near-interface C dangling-bond defect (three Si neighbors) in the polar-face SiO2/4H-SiC stack after substitution of Al for the undercoordinated atom, at a depth of 0.9 Å in 4H-SiC, measured from interface 2 between its C face (000-1) and SiO2 by TASK (remark: one site in one model; shallow levels aren't counted; includes a wider rearrangement of the stack; its depth differs with its charge) -> stable charge with the Fermi level at the VBM of 4H-SiC 3 e, stable charge with the Fermi level at the CBM of 4H-SiC -1 e